r2SCAN with HSE06 band edges gives a native nitrogen interstitial in GaZn2PN4 [I-4] a zero phonon line (electron capture at charge +1) of 1.97 eV, a relaxation energy (electron capture at charge +1) of 0.91 eV, a mean phonon energy (electron capture at charge +1) of 76 meV, a classical barrier to nonradiative capture (electron capture at charge +1) of 0.30 eV, an emission peak if radiative (electron capture at charge +1) of 1.05 eV and an emission width at 300 K (electron capture at charge +1) of 0.65 eV.
r2SCAN with HSE06 band edges predicts that interstitial Ti in TiAs2O7 [C2/c] (remark: further charges may be stable) has a zero phonon line (hole capture at charge +3) of 2.36 eV, a relaxation energy (hole capture at charge +3) of 0.84 eV, a mean phonon energy (hole capture at charge +3) of 84 meV, a lower bound on the Huang Rhys factor (hole capture at charge +3) of 10.0, a classical barrier to nonradiative capture (hole capture at charge +3) of 0.69 eV and an emission peak if radiative (hole capture at charge +3) of 1.52 eV.
r2SCAN+rVV10 with HSE06 band edges gives interstitial H in ScSiSe3 [R-3] a zero phonon line (electron capture at charge 0) of 1.11 eV, a relaxation energy (electron capture at charge 0) of 0.34 eV, a mean phonon energy (electron capture at charge 0) of 58 meV, a lower bound on the Huang Rhys factor (electron capture at charge 0) of 5.8, a classical barrier to nonradiative capture (electron capture at charge 0) of 0.45 eV and an emission peak if radiative (electron capture at charge 0) of 0.78 eV.
r2SCAN with HSE06 band edges gives lithium incorporated on the beryllium sublattice in Be2TeSe [I-42d] (remark: further charges may be stable) a zero phonon line (electron capture at charge 0) of 2.46 eV.